With harmonic transition-state theory on r2SCAN+rVV10//rev-vdW-DF2, we obtain for the reaction NH3* + Cl* → NH2* + HCl* on Si-terminated MnP-type RhSi(011) (axes b < a < c) (remark: the same calculation in rev-vdW-DF2 missed its lab check on barriers; a lower minimum lies just before the saddle) a log10(k_f/s⁻¹) at 200 °C, per site at unit coverages of 0.3, a log10(k_f/s⁻¹) at 300 °C, per site at unit coverages of 2.7 and a log10(k_f/s⁻¹) at 400 °C, per site at unit coverages of 4.4. With harmonic transition-state theory on rev-vdW-DF2, we obtain for the reaction Mo(CH2CHCH2)Cp(CO)2* → Mo(CH2CHCH2)Cp(CO)* + CO* on Mo(110) precovered with 1.1 (Cp) per nm² (1.75 nm² surface supercell) (remark: this method missed its lab check on clean surfaces' barriers; it may split as it lands; may be too fast, as any rise to the separated fragments isn't counted) a log10 of the forward rate constant in s⁻¹ at 200 °C of 9.3, a log10 of the forward rate constant in s⁻¹ at 300 °C of 9.8 and a log10 of the forward rate constant in s⁻¹ at 400 °C of 10.3. Calculations on the loss of one I atom from adsorbed RuI₂ to the Ru(0001) surface, leaving RuI* and I* with harmonic transition-state theory on optB88-vdW//rev-vdW-DF2 (remark: the same calculation in rev-vdW-DF2 missed its lab check on barriers) yield a log10 of the forward rate constant in s⁻¹ at 200 °C of 11.7, a log10 of the forward rate constant in s⁻¹ at 300 °C of 11.8 and a log10 of the forward rate constant in s⁻¹ at 400 °C of 11.9. With harmonic transition-state theory on r2SCAN+rVV10//rev-vdW-DF2, we obtain for the surface reaction CH₂CHCHC(a) → CHCHCHC(a) + H(a) on the Si termination of hexagonal MoSi₂(101̄1) (remark: the same calculation in rev-vdW-DF2 missed its lab check on barriers; the barrier may be too low, as DFT didn't follow the whole path) a log10 of the forward rate constant in s⁻¹ at 200 °C of 4.1, a log10 of the forward rate constant in s⁻¹ at 300 °C of 5.7, a log10 of the forward rate constant in s⁻¹ at 400 °C of 6.7 and a log10 k_b (s⁻¹ per site, unit coverages) at 300 °C of 3.6. Calculations on the Langmuir–Hinshelwood reaction between MoO(NH)(OH)* and H* giving MoO(NH)* and H₂O* on Mo/N-terminated beta-Mo₂N(001) with harmonic transition-state theory on optB88-vdW//rev-vdW-DF2 (remark: the same calculation in rev-vdW-DF2 missed its lab check on barriers) yield a log10(k_f/s⁻¹) at 200 °C, per site at unit coverages of -0.5, a log10(k_f/s⁻¹) at 300 °C, per site at unit coverages of 2.0, a log10(k_f/s⁻¹) at 400 °C, per site at unit coverages of 3.7 and a log10 k_b (s⁻¹ per site, unit coverages) at 300 °C of 7.8. With harmonic transition-state theory on optB88-vdW//rev-vdW-DF2, we obtain for ligand loss from Al(N(CH₃)₂)2F* to give Al(N(CH₃)₂)F* and N(CH₃)₂* on aluminum/iridium-terminated IrAl(110) (remark: the same calculation in rev-vdW-DF2 missed its lab check on barriers) a log10 of the forward rate constant in s⁻¹ at 200 °C of 4.3, a log10 of the forward rate constant in s⁻¹ at 300 °C of 5.9, a log10 of the forward rate constant in s⁻¹ at 400 °C of 7.0, a log10 k_b (s⁻¹ per site, unit coverages) at 300 °C of 7.9 and a log10 of the reaction probability per gas-surface collision at 300 °C of 0.0. With harmonic transition-state theory on optB88-vdW//rev-vdW-DF2, we obtain for the reaction Ir(EtCp)(cod)* + O* → Ir(cod)* + cyclo[C(CH2CH3)(O)CHCHCHCH]* on Ir(111) (cod: 1,5-cyclooctadiene) (remark: the same calculation in rev-vdW-DF2 missed its lab check on barriers; DFT didn't follow the whole path) a log10(k_f/s⁻¹) at 200 °C, per site at unit coverages of 6.9, a log10(k_f/s⁻¹) at 300 °C, per site at unit coverages of 7.8, a log10(k_f/s⁻¹) at 400 °C, per site at unit coverages of 8.5 and a log10 k_b (s⁻¹ per site, unit coverages) at 300 °C of -11.7. Calculations on *CH₃ → *CH₂ + *H on TaSi₂(101̄2) (Si-terminated) with harmonic transition-state theory on RPBE//rev-vdW-DF2 yield a log10 of the forward rate constant in s⁻¹ at 200 °C of 5.5, a log10 of the forward rate constant in s⁻¹ at 300 °C of 6.8 and a log10 of the forward rate constant in s⁻¹ at 400 °C of 7.7.